Computed values

Crystal & Symmetry & System & Theory & Result \\
\hline
hexagonal NbP(11$\bar{2}$0) surface & #187 & 9.9 Å thick layer & r²SCAN & electronic DOS in a window of about ±0.2 eV centered on the Fermi energy 0.501 states/eV per atom \\
monoclinic SrSO$_{3}$(010) surface & #11 & 7.9 Å thick layer & HSE06@PBE & calculated bandgap energy 5.32 eV \\